{"compound": "ordered Cs0.5K0.5S", "space_group": "P-62m, no. 189", "method": "PET-OMAD-S (machine-learned potential)", "cell volume per atom [A^3/atom]": 34.2}
{"compound": "Y5MoWS12", "space_group": "C2, no. 5", "method": "DFT-LDA", "remark": "doubtful: it includes the strain energy of another functional's geometry", "E_form [eV per atom]": -1.76}